{"formula": "rhombohedral cadmium germanium nitride (CdGeN2)", "sg": "R3m", "case": "(11-20)-oriented surface, 5.0 Å thick film", "xc": "DFT (LDA)", "ionization energy [eV]": 5.54}
{"formula": "monoclinic GeBiSbTe4", "sg": "Pm", "case": "sheet, 1 monolayer", "xc": "rev-vdW-DF2", "remark": "doubtful", "ionization energy [eV]": 5.37}
{"formula": "Al2Ga2Te2SeS", "case": "sheet", "xc": "hybrid DFT (HSE06)", "remark": "doubtful", "ionization energy [eV]": 5.39}
{"formula": "orthorhombic dicalcium stannate (Ca2SnO4)", "sg": "Pbam", "case": "(100)-oriented surface, 8.6 Å thick film", "xc": "DFT (r2SCAN)", "ionization energy [eV]": 5.86}
{"formula": "Ga2Al4TeSe5", "case": "sheet", "xc": "DFT-PBEsol", "remark": "doubtful", "ionization energy [eV]": 5.98}
{"formula": "monoclinic Co2SbAsS2 (001)", "sg": "P21", "case": "17.2 Å thick film", "xc": "PW91", "ionization energy [eV]": 4.86}
{"formula": "orthorhombic BaCsI3 (001)", "sg": "Pnma", "case": "10.1 Å thick film", "xc": "HSE06@PBE", "ionization energy [eV]": 6.18}
{"formula": "La4Y2O9", "sg": "C2/m", "case": "(100) surface, 13.5 Å film", "xc": "WC", "ionization energy [eV]": 3.30}